With CCSD(T)//ωB97X-D3(BJ), we obtain for the dissociative (e,2e) reaction of gas-phase FeOBr2 leading to neutral FeBr2 and the O⁺ ion (remark: not checked against measurements; a large triples correction) a thermochemical threshold energy at 0 K of 16.01 eV. With PBE0-D3(BJ)//ωB97X-D3(BJ), we obtain for F-atom loss on electron ionization of gaseous CaF2 (products: CaF⁺ + F + 2 e⁻) (remark: not checked against measurements) a thermochemical threshold energy at 0 K of 11.66 eV.